Calculated properties

| formula | symmetry | functional | result | lab value |
|---|---|---|---|---|
| orthorhombic Co₄RhIr | Immm | DFT-r2SCAN | EFG V_zz (Co) 4.09 ×10²¹ V/m²; Co-site field-gradient asymmetry parameter 0.00; magnitude of the Co quadrupole coupling constant 41.6 MHz; highest-frequency Co NQR line 8.91 MHz; EFG V_zz (Rh) -2.76 ×10²¹ V/m²; Rh-site field-gradient asymmetry parameter 0.00 | - |
| monoclinic NaZr₂TiF₁₁ | C2/m | r²SCAN+U shifted to the HSE06 gap | refractive index in the long-wavelength limit 1.58; high-frequency dielectric constant ε_∞ 2.51; RI at 589 nm 1.46; optical birefringence (λ → ∞) 0.139; birefringence Δn at 589 nm 1.031; lowest photon energy with direct absorption coefficient α_dir ≥ 1 μm⁻¹ 1.78 eV | - |
| tetragonal CaSc₂AlO | P4/mmm | DFT-r2SCAN | average Bader charge of Ca 1.24 e; average Bader charge of Sc 1.32 e; average Bader charge of Al -2.31 e; average Bader charge of O -1.57 e | - |
| monoclinic Sr₁₈La₂MgRu₉O₄₀ | C2/m | DFT-HSE06 | calculated energy gap 0.00 eV | - |
| rhombohedral Y₃Pd₈Cu | R3m | DFT-r2SCAN | ρλ figure of merit along the worst transport axis 20.6 ×10⁻¹⁶ Ω m² | - |
| cubic CaTl₃ | Pm3̄m | DFT-r2SCAN | calculated energy gap 0.00 eV | band gap 0 eV (a metal, no gap) |
| hexagonal CoNi₆Sn | P6̄m2 | DFT-r2SCAN | occupation n_5p per Sn atom 3.2; occupied Sn 5p band centre relative to E_F -4.82 eV | - |
| orthorhombic Pt₄Sb | Imma | DFT-r2SCAN | bare Drude plasma energy 3.42 eV; smallest principal value of unscreened ħω_p 2.87 eV; energy of the lowest plasmon mode 13.49 eV; −Re(ε)/Im(ε) at a wavelength of 633 nm 0.06; solar absorptance at zero transmittance 38 %; fraction of daylight transmitted by a 10-nm-thick film 15 % | - |
| rhombohedral V₃FeRu₄ | R3̄m | DFT-r2SCAN | 3d-projected local density of states at the Fermi level per eV per vanadium atom 1.05; 3d-projected local density of states at the Fermi level per eV per iron atom 1.16; 4d-projected local density of states at the Fermi level per eV per ruthenium atom 0.35 | - |
| tetragonal Ca₂Pt₄Ga₃Sb | P4̄m2 | DFT-r2SCAN | plasma energy 4.37 eV; root-mean-square Fermi velocity 5.60 ×10⁵ m/s; ρλ 15.5 ×10⁻¹⁶ Ω m²; minimum unscreened plasma frequency 2.88 eV; largest intraband plasma frequency 4.95 eV; product of resistivity and electron mean free path along the most favourable axis 12.0 ×10⁻¹⁶ Ω m² | - |
| tetragonal RbAtF | I4/mmm | r²SCAN+rVV10 | EFG V_zz (Rb) -0.98 ×10²¹ V/m²; Rb-site field-gradient asymmetry parameter 0.00; magnitude of the Rb quadrupole coupling constant 3.16 MHz; highest-frequency Rb NQR line 1.58 MHz; EFG V_zz (At) 278 ×10²¹ V/m²; At-site field-gradient asymmetry parameter 0.00 | - |
| orthorhombic Li₂CuRhF₈ | Cmmm | DFT-r2SCAN | net magnetization 0.18 T; P(E_F) -100 % | - |